{"formula": "HgI₂ sublimation", "case": "layered solid with P42/nmc symmetry and 2 formula units per primitive unit cell", "xc": "PBE0-D4//rev-vdW-DF2", "remark": "the same calculation in rev-vdW-DF2 missed its lab check on differences between like compounds; the volume may be wrong, to judge by measurements", "sublimation energy at 0 K without ZPE [kJ/mol]": 101.1, "sublimation enthalpy ΔH_sub at 298 K [kJ/mol]": 97.4, "static sublimation energy (D4 dispersion term only) [kJ/mol]": 78.6}
{"formula": "hydroxylated TiO₂ (anatase) (001), 4.7 terminal OH/nm^2", "case": "reaction O-H* + SiH2Cl2 → O-SiH2Cl* + HCl (first ligand exchange), 1.28 nm² slab cell", "xc": "ωB97M-V//r2SCAN+rVV10", "remark": "r2SCAN+rVV10 missed its lab check on barriers; other bonds change too; the saddle covers only part of the step", "energy of the transition state above the separated reactants [eV]": 0.05, "overall energy barrier including desorption (largest rise from any state to a later one) [eV]": 0.57}
{"formula": "the reaction AlH(Cp)* → AlH* + (Cp)* on Al-terminated Ni2Al3(10-11)", "xc": "optB88-vdW//rev-vdW-DF2", "remark": "this method puts whole depositions too far uphill", "reaction energy with each species adsorbed separately [eV]": -0.63}
{"formula": "amorphous gallium zinc oxide with an atomic Ga:Zn ratio of 2:1", "case": "Zn atom (bonded to 4 O; 3.72 Å from the defect) at interstitial H (charge -1; as a hydroxyl; nearest metals Ga at 2.4 Å, Ga at 2.4 Å, Ga at 2.6 Å, Ga at 2.9 Å and Ga at 3.0 Å)", "xc": "HSE06 on r2SCAN geometries", "remark": "such values missed their lab check; a learned potential made the glass; metals trap two of the electrons; includes a lasting rearrangement of the glass", "⁶⁷Zn quadrupole coupling constant (C_Q) [MHz]": 33.9}
{"formula": "β-Si₃N₄ (0001) with surface densities of 6.0 nm⁻² for NH₂ and 6.0 nm⁻² for NH", "case": "N atom (in C4H13N2Si; bonded to 2 C and Si) of the adsorbed product of the step N-SiH2(NEt2)* + NH2 → N-SiH(NH2)(NEt2)* + H (earlier: SiH2(NEt2)2 binds at N-H and loses NEt2 as HNEt2), surface concentration Γ = 0.67 nm⁻²", "xc": "PBEsol ΔSCF on r2SCAN+rVV10 geometries", "remark": "its lab check passed, but had no case like this; the product may have lower forms", "N 1s core ionization energy (relative to the vacuum level of the surface with no adsorbate, calibrated using one experimental peak) [eV]": 402.63, "N 1s core-level shift with respect to the substrate line [eV]": 2.07}
{"formula": "amorphous In-Zn oxide (In:Zn = 1:2)", "case": "O atom (bonded to 3 In and 1 Zn; 3.04 Å from the defect) at an O vacancy holding one H (charge -1; as H on metal; the missing O was bonded to 2 In and 2 Zn; nearest metals Zn at 1.9 Å, In at 2.1 Å, Zn at 2.4 Å, In at 2.5 Å and Zn at 2.9 Å)", "xc": "r2SCAN", "remark": "not checked against measurements; a learned potential made the glass; it may ionize in a larger cell; metals trap two of the electrons, and in HSE06 such forms are almost never as stable as charge +1; includes a lasting rearrangement of the glass; without the cell's charged background, about 0.2 eV higher per unit of positive charge; with the core hole its sign may differ", "O 1s XPS binding energy shift (initial-state approximation) referenced to the mean of all O sites in the defect-free film [eV]": -0.43, "initial-state O 1s core-level binding energy shift relative to the same atom in the defect-free structure [eV]": 0.10}
{"formula": "4H-silicon carbide", "case": "Be-P pair (Be(Si)–P(Si)), 4H polytype, charge 0, C1 symmetry, local vibrational mode: the 2nd highest of 3, mainly a stretch of C-Be, in a phonon gap", "xc": "r2SCAN", "remark": "its lab check passed, but had no case like this", "harmonic vibrational wavenumber [cm-1]": 690, "wavenumber ν̃ in the harmonic approximation (C-13 rather than C-12 at a site 1.84 Å away from the defect's Be) [cm-1]": 679}
{"formula": "reaction Ti(CH3CH(CH3)O)4* → Ti(CH3CH(CH3)O)3(CH3C(CH3)O)* + H* on Si-terminated C54-TiSi2(111)", "xc": "RPBE//rev-vdW-DF2", "remark": "DFT didn't follow the whole path; the reactant is unbound in this method, so this means little", "transition-state energy relative to the adsorbed reactant [eV]": 1.64}
{"formula": "clean TiN(100)", "case": "surface Ti atom (bonded to 5 N, and to O of the adsorbate; 0.2 Å above the adsorbate-free surface's top heavy atom) beside the adsorbed product of the step MeOH → OMe* + H* (MeOH dissociates at a bond to H), surface concentration Γ = 0.86 nm⁻²", "xc": "r2SCAN on r2SCAN+rVV10 geometries", "remark": "the program warned about the relaxation's electronic state; the product may have lower forms", "Bader effective charge of titanium in the ground state [e]": 2.02, "final-state Bader charge of Ti, including the core-hole charge [e]": 1.66}
{"formula": "hydroxylated m-HfO₂(1̄11), OH_t = 2.3 nm⁻² and OH_br = 2.3 nm⁻² (t = terminal, br = bridging)", "case": "reaction O-Co(C5H5)* + H2O → O-Co(OH)* + CpH (co-reactant's ligand exchange; following O-H* + CoCp2 → O-Co(C5H5)* + CpH; the grafted Co is bonded to two O of the surface), 1.31 nm² slab cell", "xc": "rev-vdW-DF2//r2SCAN+rVV10", "remark": "not checked against measurements", "E_ads of the unreacted molecule (negative = bound) [eV]": -1.18, "ΔE_rxn from the separated reactants to the separated products [eV]": 0.97, "E_rxn with the gaseous product still adsorbed, relative to the separated reactants [eV]": -0.68, "desorption energy E_des (gaseous product) [eV]": 1.66}
{"formula": "hydroxyl-covered (0001) face of alpha-Al₂O₃ with 15.3 bridged OH groups/nm²", "case": "band of the Al-O stretch of OH bonded to two Al (one mode per cell) at the reacting site after the step O-HfCl3* + H2O → O-HfCl2(OH)* + HCl (earlier: HfCl4 binds at O-H and loses Cl as HCl), lateral cell size 1.4 nm²", "xc": "rev-vdW-DF2", "remark": "such values missed their lab check in r2SCAN+rVV10; the product may have lower forms; less sure, as it couples to atoms that were held", "ω_harm [cm-1]": 684}
{"formula": "adsorbate-free Ir (111) facet", "case": "surface Ir atom (bonded to 9 Ir, and to W of the adsorbate; 0.3 Å above the adsorbate-free surface's top heavy atom) beside the adsorbed product of the step WF6 → WF5* + F*, surface concentration Γ = 0.98 nm⁻²", "xc": "RPBE ΔSCF on r2SCAN+rVV10 geometries", "remark": "its lab check passed, but had no case like this; the product may have lower forms", "Ir 4f7/2 BE (vs. E_F, one-point calibration to experiment) [eV]": 60.63, "Ir 4f7/2 core-level shift with respect to the substrate line [eV]": -0.17}